{"formula": "otherwise Cl-covered Si(001)-2×1", "case": "reaction Br* + H* → HBr(g) (recombinative desorption) at the two atoms of one dimer (Si-Br and Si-H), 2.36 nm² cell", "xc": "r2SCAN+rVV10", "remark": "its k-points omit Γ, so the gap may be too wide", "calculated gap of the thin slab with its surface states (before the step) [eV]": 1.84, "calculated gap of the thin slab with its surface states (after the step, with any gaseous product gone) [eV]": 1.16}
{"formula": "α-cristobalite SiO₂(101) at a single-silanol coverage of 4.9 groups/nm²", "case": "etch step (*O)2SiF2 + NH3(g) → (*O)SiF2(NH2) + *OH (NH3 breaking the Si-O back bond; once the site has reacted with 1 HF), periodic slab with a lateral area of 1.63 nm²", "xc": "HSE06-D3(BJ)//r2SCAN+rVV10", "calculated gap of the thin slab with its surface states (before the step) [eV]": 7.72, "highest occupied level of the slab (before the step, relative to vacuum) [eV]": -9.16, "lowest unoccupied level of the slab (before the step, relative to vacuum) [eV]": -1.44, "calculated gap of the thin slab with its surface states (at the transition state) [eV]": 7.67, "calculated gap of the thin slab with its surface states (with the products adsorbed) [eV]": 7.12}
{"formula": "NH₂/NH-terminated β-Si₃N₄(101̄0) (4.5 NH₂/nm², 4.5 NH/nm²)", "case": "etch step (*N)3Si(NH2) + HF(g) + HF(g) → (*N)2SiF(NH2) + *NH + HF(g) (HF breaking the Si-N back bond, with a second HF as the proton's relay), periodic slab with a lateral area of 1.32 nm²", "xc": "HSE06-D3(BJ)//r2SCAN+rVV10", "remark": "the saddle covers only a later part of the step", "calculated gap of the thin slab with its surface states (at the transition state) [eV]": 4.78}